[harmonic transition-state theory on RPBE//rev-vdW-DF2] reaction Ni(CH2CHCH2)(Cp)* → Ni(CH2CCH2)(Cp)* + H* on Ni-terminated δ-Ni2Si(100) (axes b < a < c) precovered with 5.7 CH3 per nm², surface cell area 1.05 nm² (remark: the layer rearranges into a higher form than its reference, and a lower one may exist; any barrier to entering the layer is left out; may be too fast, as any rise to the separated fragments isn't counted): log10 of the reactive sticking coefficient at 300 °C, neglecting site blocking by the layer = -17.4
[harmonic transition-state theory on optB88-vdW//rev-vdW-DF2] reaction Mo(CH2CHCH2)Cp(CO)2* → Mo(CH2CCH2)Cp(CO)2* + H* on Mo(321) precovered with 1.8 (Cp) per nm², surface cell area 1.67 nm² (remark: the same calculation in rev-vdW-DF2 missed its lab check on clean surfaces' barriers; may be too fast, as any rise to the separated fragments isn't counted): log10 of the reactive sticking coefficient at 300 °C, neglecting site blocking by the layer = 0.0